First-principles data

Formula, Space group, System, Theory, Remark, Result
MnS, Fm-3m, -, DFT-PBEsol, not the ground state, magnetization M 2.10 μB/atom
BaLa₂FeS₅, #140, ferromagnetic (101) planes stacked antiferromagnetically, DFT-r2SCAN, -, magnetization M 0.00 μB/atom
Ti₄TaAl₅, #123, -, SCAN+rVV10, doubtful: it includes the strain energy of another functional's geometry, enthalpy of formation -0.41 eV per atom
NbAs2, C2/m, started as C2, DFT-r2SCAN, -, shear modulus (VRH average) 97.14 GPa; E_VRH 235.1 GPa; energy relative to the C2/m phase 0.00 meV/atom; ν_VRH 0.210; polycrystalline longitudinal sound velocity 5.985 km s⁻¹; polycrystalline transverse sound velocity 3.626 km s⁻¹
BaAl₂Ti₂O₈, #147, -, LAK, -, atomic volume 16.6 Å3/atom
La₄Ag₅Au, #38, -, r2SCAN+SOC, -, enthalpy of formation -0.38 eV per atom
BaCo₃Ni₂, #191, at the lattice parameters of BaRh₃Ni₂, DFT-PBEsol, -, average distance from each atom to its closest neighbor 2.606 Å; average distance from the Co site to its 8 nearest neighbors 2.591 Å
BNH₅F, #36, -, HSE06+BSE, -, median of the optical transition energies 10.03 eV